{"compound": "HfV2O7", "space_group": "Pa-3", "method": "r²SCAN", "ρ_calc [g/cc]": 3.73, "E_hull (compound itself excluded from the hull) [meV per atom]": -41, "cohesion energy [eV atom⁻¹]": 6.48}
{"compound": "SrLa₈Zr₇N₁₆", "space_group": "P-1, no. 2", "system": "(11-3) slab", "method": "r²SCAN", "workfunction [eV]": 1.6}
{"compound": "HfPO3N", "space_group": "P41", "method": "r²SCAN", "formation energy per atom [eV atom⁻¹]": -2.5}
{"compound": "Rb₁₂Na₅MoBi₆", "space_group": "P-62m, no. 189", "method": "r2SCAN+rVV10", "ρ_calc [g/cc]": 4.13, "E_hull (compound itself excluded from the hull) [meV per atom]": 137, "cohesion energy [eV atom⁻¹]": 1.88, "density of states at the Fermi level [per eV per atom]": 0.05}